First-principles data

According to r2SCAN meta-GGA, Al2NbTi2 (C2/m) has a theoretical density of 4.89 g/cc, an energy relative to competing phases of 37 meV/atom, an atomisation energy per atom of 4.96 eV per atom and a N(E_F) of 0.52 per eV per atom. According to r2SCAN meta-GGA, Sr5As2S2 (Pmc21) has a formation energy from the elements of -1.82 eV per atom. At the r2SCAN meta-GGA level, BiYSr2Se5 (P-1) shows a theoretical density of 5.10 g/cc, an energy relative to competing phases of 29 meV/atom and an atomisation energy per atom of 4.28 eV per atom. At the r2SCAN meta-GGA level, GaTiFe2 (I4/mmm) shows a maximum local moment m_max of 2.56 Bohr magnetons, a magnetization of 0.82 T and an abs((N_↑ − N_↓)/(N_↑ + N_↓)) at E_F of 32 %.